With r2SCAN, we obtain for a neutral Fe-on-Mg antisite in cubic MgFe2 (space group No. 227) (Mg-rich environment, 24 atoms per supercell) a defect formation enthalpy ΔHf of 0.06 eV.
With PBEsol, we obtain for a neutral Ga vacancy defect (site 1 of 2) in orthorhombic InGa3N4 (space group No. 25) (32-atom supercell, referenced to the pure elements) a defect formation enthalpy ΔHf of 7.49 eV.
Calculations on a neutral W-on-Mo antisite in TaNb2W4Mo (space group Pmmm) (32-atom cell, from the pure elements) with r2SCAN yield a defect formation enthalpy ΔHf of 0.12 eV.
With rVV10, we obtain for a neutral Pt vacancy (site 1 of 2) in Ta2TiPt2Se10 (space group P1) (30-atom cell, from the pure elements) a defect formation enthalpy ΔHf of 2.12 eV.
Calculations on a neutral H vacancy defect in triclinic AuTeH (space group No. 2) (36-atom supercell, referenced to the pure elements) with rVV10 yield a defect formation enthalpy ΔHf of 1.18 eV.
Calculations on a neutral B vacancy defect (site 3 of 3) in orthorhombic NbW2MoB4 (space group No. 38) (24-atom supercell, referenced to the pure elements) with r2SCAN yield a defect formation enthalpy ΔHf of 1.19 eV.
With PBEsol, we obtain for a neutral Sb vacancy defect (site 2 of 3) in trigonal B6P2AsSb3 (space group No. 156) (48-atom supercell, referenced to the pure elements) a defect formation enthalpy ΔHf of 4.41 eV.
With SOGGA, we obtain for a neutral Br vacancy defect (14-fold site) in monoclinic BaHBr2 (space group No. 10) (32-atom supercell, referenced to the pure elements) (remark: doubtful: it includes the strain energy of another functional's geometry) a defect formation enthalpy ΔHf of 4.07 eV.
With r²SCAN+SOC, we obtain for neutral interstitial Mg in tetragonal MgLa2Au3Ga4 (space group No. 115) (30-atom supercell, referenced to the pure elements) (remark: doubtful: it includes the strain energy of another functional's geometry) a defect formation enthalpy ΔHf of 1.99 eV.
Calculations on a neutral Hg vacancy defect (site 3 of 3) in pinchite (Hg5O4Cl2) (44-atom supercell, referenced to the pure elements) with PBEsol yield a defect formation enthalpy ΔHf of 2.98 eV.
With r²SCAN+D3(BJ), we obtain for a neutral Ge vacancy defect (next to 1 C) in hexagonal SnGe2C (space group No. 187) (32-atom supercell, referenced to the pure elements) a defect formation enthalpy ΔHf of 1.98 eV.
Calculations on a neutral In vacancy defect in tetragonal PdAu2In (space group No. 119) (32-atom supercell, referenced to the pure elements) with r2SCAN yield a defect formation enthalpy ΔHf of 1.38 eV.
Calculations on a neutral Sb-on-Cd antisite in CsKCd2Sb2 (space group P-3m1) (24-atom cell, from the pure elements) with PBEsol yield a defect formation enthalpy ΔHf of 0.85 eV.
Calculations on a neutral Cl vacancy (4-fold site) in KNa2SbCl6 (space group R3) (30-atom cell, from the pure elements) with PET-OMat-S (machine-learned potential) yield a defect formation enthalpy ΔHf of 2.89 eV.
With PET-OMAD-S (machine-learned potential), we obtain for a neutral B interstitial in Mg2RuPt9 (space group P4/mmm) (24-atom cell, from the pure elements) a defect formation enthalpy ΔHf of 0.29 eV.
With HSE06, we obtain for neutral C at an interstitial site in hexagonal YNi3AlB (space group No. 191) (36-atom supercell, referenced to the pure elements) (remark: doubtful: it includes the strain energy of another functional's geometry) a defect formation enthalpy ΔHf of 1.97 eV.
With PET-MAD-S 1.6 (machine-learned potential), we obtain for a neutral Mo vacancy in HfMoGa6 (space group P4/mmm) (32-atom cell, from the pure elements) a defect formation enthalpy ΔHf of 0.20 eV.
Calculations on a neutral B vacancy defect in tetragonal Mn3B2 (space group No. 127) (Mn-rich environment, 40 atoms per supercell) with HSE06 (remark: doubtful: it includes the strain energy of another functional's geometry) yield a defect formation enthalpy ΔHf of 1.87 eV.
With SG4, we obtain for a neutral Ag vacancy defect in tetragonal CaAg2SnS4 (space group No. 121) (32-atom supercell, referenced to the pure elements) (remark: doubtful: it includes the strain energy of another functional's geometry) a defect formation enthalpy ΔHf of 1.29 eV.
With PBEsol, we obtain for neutral B at an interstitial site in Z phase (NbCrN) (24-atom supercell, referenced to the pure elements) a defect formation enthalpy ΔHf of 1.69 eV.
With HSE06, we obtain for a neutral C vacancy in Zr3CN2 (space group P-6m2) (36-atom cell, from the pure elements) (remark: doubtful: it includes the strain energy of another functional's geometry) a defect formation enthalpy ΔHf of 0.93 eV.
Calculations on a neutral Cu vacancy defect in hexagonal Pt9Cu3B5 (space group No. 189) (34-atom supercell, referenced to the pure elements) with HSE06 (remark: doubtful: it includes the strain energy of another functional's geometry) yield a defect formation enthalpy ΔHf of 0.64 eV.
Calculations on neutral C at an interstitial site in cubic MoZn3 (space group No. 221) (Zn-rich environment, 32 atoms per supercell) with SOGGA11 yield a defect formation enthalpy ΔHf of 0.76 eV.
With r2SCAN, we obtain for neutral F at an interstitial site in monoclinic Ga6P3As2Sb (space group No. 6) (24-atom supercell, referenced to the pure elements) a defect formation enthalpy ΔHf of -1.76 eV.